DFT results

AlBN₂ in R3m, (112̄0) slab, t_film = 5.7 Å | DFT (r2SCAN) (remark: doubtful: the cells may differ in a second way, such as a distortion that only some of them made, so their differences needn't come from the stated change) | surface energy σ: 0.8 J m-2
zinc-blende CdO, (110) slab, t_film = 5.4 Å | DFT (PBE) (remark: doubtful: it includes the strain energy of another functional's geometry) | surface energy σ: 0.7 J m-2; vs measured: CdO (Fm-3m): mean surface energy 0.5 J/m² (rough surface enthalpy from heat of dissolution of powder, heat of solution calorimetry)
TaP in I4₁md, (110) slab, t_film = 3.5 Å | DFT (r2SCAN) (remark: doubtful: it includes the strain energy of another functional's geometry) | surface energy σ: 2.3 J m-2
Tl₄V₂O₇ in P3̄m1, (101̄0) slab, t_film = 5.3 Å | DFT (PBE) | surface energy σ: 0.2 J m-2
rutile SnO2 in P42/mnm, (001) surface, 6.4 Å film | revTPSS (remark: doubtful: it includes the strain energy of another functional's geometry) | surface energy σ: 1.9 J m-2
CoNiSi2 in Pmc21, (010) surface, 5.7 Å film | DFT (r2SCAN) (remark: doubtful: it includes the strain energy of another functional's geometry) | surface energy σ: 3.3 J m-2
CdZn2Se3 in P3m1, (11-20) surface, 8.3 Å film | Stillinger-Weber (force field) | surface energy σ: 0.9 J m-2
Ca₃CdO₄ in P4/mmm, (110) slab, t_film = 4.8 Å | DFT (PBE) (remark: doubtful: it includes the strain energy of another functional's geometry) | surface energy σ: 0.7 J m-2
C49 TiSi₂, (001) slab, t_film = 9.0 Å | MACE-MPA-0 (machine-learned potential) | surface energy σ: 1.9 J m-2
Co₂NiSi₆ in Immm, (001) slab, t_film = 5.6 Å | WC (remark: doubtful: it includes the strain energy of another functional's geometry) | surface energy σ: 2.0 J m-2
Sr2CuO4 in I4/mmm, (001) surface, 18.3 Å film | PBEsol+D3 (remark: doubtful: it includes the strain energy of another functional's geometry) | surface energy σ: 0.8 J m-2
In₄AlAs₅ in Cm, (010) slab, t_film = 4.3 Å | DFT (r2SCAN) (remark: doubtful: it includes the strain energy of another functional's geometry) | surface energy σ: 0.5 J m-2
Ag in R3̄m, (0001) slab, t_film = 4.7 Å | EAM (force field) | surface energy σ: 0.6 J m-2; vs measured: Ag (Fm-3m): mean surface energy 1.14 J/m² (crystal-vapour)
alpha-WB in I41/amd, (110) surface, 4.4 Å film | vdW-DF (remark: doubtful: it includes the strain energy of another functional's geometry) | surface energy σ: 2.1 J m-2
W₂Mo in Cmme, (110) slab, t_film = 3.8 Å | DFT (r2SCAN) (remark: doubtful: it includes the strain energy of another functional's geometry) | surface energy σ: 3.5 J m-2
α-quartz SiO2 in P3221, (0001) surface, 7.3 Å film | PBEsol+D3(BJ) (remark: doubtful: it includes the strain energy of another functional's geometry) | surface energy σ: 2.4 J m-2; vs measured: SiO2 (quartz, P3121): mean surface energy 0.78 J/m² (powder)